DFT results

Crystal	Symmetry	System	Functional	Remark	Result
monoclinic hafnium oxide	P2₁/c, #14	N_O-Ta_Hf complex	DFT (r2SCAN)	-	binding energy (positive if they attract) (N_O(+2) + Ta_Hf(+1) → N_O–Ta_Hf(+3)) -0.31 eV; binding energy (positive if they attract) (N_O(-1) + Ta_Hf(+1) → N_O–Ta_Hf(0)) 0.59 eV; binding energy (positive if they attract) (N_O(-1) + Ta_Hf(0) → N_O–Ta_Hf(-1)) 0.16 eV; binding energy (positive if they attract) (N_O(-1) + Ta_Hf(-1) → N_O–Ta_Hf(-2)) -0.13 eV
β-Ga2O3	C2/m	Be on Ga's site next to Mg on Ga's site	PBE0	-	binding energy (positive if they attract) (Be_Ga(0) + Mg_Ga(0) → Be_Ga–Mg_Ga(0)) 0.69 eV; binding energy (positive if they attract) (Be_Ga(0) + Mg_Ga(-1) → Be_Ga–Mg_Ga(-1)) 0.05 eV; binding energy (positive if they attract) (Be_Ga(-1) + Mg_Ga(-1) → Be_Ga–Mg_Ga(-2)) -0.37 eV
rutile tin dioxide	P4₂/mnm, #136	V_Sn-Hᵢ complex	PBE0	v_Sn–H_i(+1) can rearrange into a lower defect; the host may rearrange around v_Sn–H_i(+1); v_Sn–H_i can rearrange into a lower defect; v_Sn(0) can rearrange into a lower defect; the host may rearrange around v_Sn(0); v_Sn can rearrange into a lower defect	binding energy (positive if they attract) (v_Sn(0) + H_i(+1) → v_Sn–H_i(+1)) 1.77 eV
alpha-alumina	-	Mg_Al-Zn_Al complex	hybrid DFT (HSE06)	-	binding energy (positive if they attract) (Fermi level at the valence band's top) -0.03 eV; binding energy (positive if they attract) (Fermi level at mid-gap) -0.46 eV; binding energy (positive if they attract) (Fermi level at the conduction band's bottom) -0.46 eV; binding energy (positive if they attract) (between neutral defects) 0.42 eV
silicon (Si)	-	As_Si-Sn_Si complex	hybrid DFT (HSE06)	-	binding energy (positive if they attract) (As_Si(+1) + Sn_Si(0) → As_Si–Sn_Si(+1)) 0.14 eV
zinc oxide (ZnO)	-	Cu_Zn-Znᵢ complex	hybrid DFT (HSE06)	Cu_Zn–Zn_i(+2) has rearranged away from the named sites	binding energy (positive if they attract) (Cu_Zn(0) + Zn_i(+2) → Cu_Zn–Zn_i(+2)) 0.59 eV
HZO (HfZrO₄)	Pc, #7	Sc_Hf-Sr_Hf complex, ordered alloy phase	hybrid DFT (HSE06)	the host may rearrange around Sc_Hf–Sr_Hf(+2); the host may rearrange around Sr_Hf(+2)	binding energy (positive if they attract) (Sc_Hf(0) + Sr_Hf(+2) → Sc_Hf–Sr_Hf(+2)) 0.49 eV
cadmium telluride (CdTe)	-	Ga_Cd-Hᵢ complex	hybrid DFT (HSE06)	-	binding energy (positive if they attract) (Ga_Cd(+1) + H_i(+1) → Ga_Cd–H_i(+2)) -0.33 eV; binding energy (positive if they attract) (Ga_Cd(+1) + H_i(-1) → Ga_Cd–H_i(0)) 1.12 eV
indium phosphide (InP)	-	P_In-Se_P complex	hybrid DFT (HSE06)	-	binding energy (positive if they attract) (Fermi level at the valence band's top) -1.07 eV; binding energy (positive if they attract) (Fermi level at mid-gap) 0.10 eV; binding energy (positive if they attract) (Fermi level at the conduction band's bottom) 0.82 eV; binding energy (positive if they attract) (between neutral defects) 0.82 eV
cubic diamond (carbon)	-	B_C-Si_C complex	DFT (r2SCAN)	-	binding energy (positive if they attract) (B_C(-1) + Si_C(0) → B_C–Si_C(-1)) -1.24 eV
gallium arsenide (GaAs)	-	S_As-Hᵢ complex	hybrid DFT (HSE06)	-	binding energy (positive if they attract) (Fermi level at the valence band's top) -0.36 eV; binding energy (positive if they attract) (Fermi level at mid-gap) 0.36 eV; binding energy (positive if they attract) (Fermi level at the conduction band's bottom) 0.83 eV; binding energy (positive if they attract) (between neutral defects) 1.71 eV
baddeleyite (zirconia)	-	Sc_Zr-Fᵢ complex	hybrid DFT (HSE06)	Sc_Zr–F_i can rearrange into a lower defect; F_i can rearrange into a lower defect	binding energy (positive if they attract) (Fermi level at mid-gap) -0.08 eV; binding energy (positive if they attract) (Fermi level at the conduction band's bottom) -0.08 eV
beta-silicon nitride	-	C_N-Ti_Si complex	DFT (r2SCAN)	-	binding energy (positive if they attract) (C_N(+1) + Ti_Si(0) → C_N–Ti_Si(+1)) -0.27 eV; binding energy (positive if they attract) (C_N(0) + Ti_Si(0) → C_N–Ti_Si(0)) -0.40 eV; binding energy (positive if they attract) (C_N(-1) + Ti_Si(0) → C_N–Ti_Si(-1)) 0.05 eV; binding energy (positive if they attract) (C_N(-1) + Ti_Si(-1) → C_N–Ti_Si(-2)) -1.06 eV
gallium nitride (GaN)	-	As_N-In_Ga complex	hybrid DFT (HSE06)	-	binding energy (positive if they attract) (As_N(+1) + In_Ga(0) → As_N–In_Ga(+1)) -0.15 eV; binding energy (positive if they attract) (As_N(0) + In_Ga(0) → As_N–In_Ga(0)) -0.24 eV
BN	F-43m	S on N's site next to interstitial H	PBE0	S_N–H_i(+2) is lower with its parts further apart	binding energy (positive if they attract) (S_N(+1) + H_i(+1) → S_N–H_i(+2)) -1.22 eV
4H-SiC	P63mc	Ga on Si's site next to a vacancy of Si	DFT (r2SCAN)	Ga_Si–v_Si(-1) can rearrange into a lower defect; Ga_Si–v_Si can rearrange into a lower defect; v_Si can rearrange into a lower defect	binding energy (positive if they attract) (Ga_Si(-1) + v_Si(0) → Ga_Si–v_Si(-1)) -0.14 eV
aluminum nitride (AlN)	-	Ge_Al-Nᵢ complex	PBE0	-	binding energy (positive if they attract) (Ge_Al(+1) + N_i(+1) → Ge_Al–N_i(+2)) -0.86 eV; binding energy (positive if they attract) (Ge_Al(+1) + N_i(0) → Ge_Al–N_i(+1)) 0.02 eV; binding energy (positive if they attract) (Ge_Al(+1) + N_i(-1) → Ge_Al–N_i(0)) 0.82 eV; binding energy (positive if they attract) (Ge_Al(-1) + N_i(-1) → Ge_Al–N_i(-2)) 1.30 eV
IGZO (InGaZnO₄)	P2/m, #10	Si_Ga-V_Ga complex, ordered alloy phase	hybrid DFT (HSE06)	Si_Ga–v_Ga can rearrange into a lower defect; v_Ga can rearrange into a lower defect	binding energy (positive if they attract) (Fermi level at the conduction band's bottom) 1.44 eV
alpha-quartz germanium dioxide	P3₁21, #152	Y_Ge-V_O complex	DFT (r2SCAN)	a lower state of Y_Ge–v_O(+2) may be missing; Y_Ge can rearrange into a lower defect	binding energy (positive if they attract) (Y_Ge(0) + v_O(+2) → Y_Ge–v_O(+2)) 1.81 eV
α-quartz silica	-	S_O-Zr_Si complex	hybrid DFT (HSE06)	the host may rearrange around S_O–Zr_Si(+2); S_O(+2) may not be converged; the host may rearrange around S_O(+2)	binding energy (positive if they attract) (S_O(+2) + Zr_Si(0) → S_O–Zr_Si(+2)) 2.21 eV
zinc telluride (ZnTe)	-	P_Te-V_Zn complex	hybrid DFT (HSE06)	P_Te–v_Zn can rearrange into a lower defect	binding energy (positive if they attract) (Fermi level at mid-gap) -0.85 eV; binding energy (positive if they attract) (Fermi level at the conduction band's bottom) -1.39 eV; binding energy (positive if they attract) (between neutral defects) 0.38 eV
cubic yttrium oxide	-	Ge_Y-N_O complex	PBE0	some electrons of Ge_Y–N_O(-3) may be the host's own; some electrons of Ge_Y(-2) may be the host's own	binding energy (positive if they attract) (Ge_Y(-2) + N_O(-1) → Ge_Y–N_O(-3)) 0.12 eV
rutile titanium dioxide	P4₂/mnm, #136	Nb_Ti-V_Ti complex	hybrid DFT (HSE06)	sensitive to the host's soft mode; the host may rearrange around Nb_Ti–v_Ti(+1); the host may rearrange around v_Ti(0)	binding energy (positive if they attract) (Nb_Ti(+1) + v_Ti(0) → Nb_Ti–v_Ti(+1)) 0.13 eV
zinc-blende ZnS	F-43m	Cl on S's site next to a vacancy of S	hybrid DFT (HSE06)	the host may rearrange around Cl_S–v_S(0)	binding energy (positive if they attract) (between neutral defects) 1.01 eV
Cu2O	Pn-3m	Cl on O's site next to interstitial H	hybrid DFT (HSE06)	the host may rearrange around Cl_O(-1); the host may rearrange around H_i(-1)	binding energy (positive if they attract) (Fermi level at the conduction band's bottom) 0.72 eV
bixbyite indium oxide	-	C_O-Fᵢ complex	hybrid DFT (HSE06)	C_O–F_i(+2) can rearrange into a lower defect; F_i can rearrange into a lower defect	binding energy (positive if they attract) (Fermi level at the conduction band's bottom) 0.90 eV; binding energy (positive if they attract) (between neutral defects) 2.51 eV